Computed values

* RuAl (space group Pm-3m), in shear on (110) along [001], other stresses relaxed: r2SCAN (remark: run without spin, though a magnetic state lies lower at the highest stress) deformation energy (1.4% strain in shear) 1.1 meV/atom, deformation energy (3.5% strain in shear) 6.7 meV/atom, deformation energy (7% strain in shear) 26.6 meV/atom, deformation energy (10.5% strain in shear) 58.2 meV/atom, deformation energy (14% strain in shear) 99.5 meV/atom, deformation energy (17.5% strain in shear) 147.6 meV/atom
* MgO (space group Fm-3m), Rh on Mg's site: G0W0 from r²SCAN + r²SCAN relaxation energies (remark: less sure for a partly filled d or f shell; the host's gap may be too narrow; a doubtful quasiparticle; not converged with the cell's size; not checked against measurements) E(2+/+) - E_VBM 1.41 eV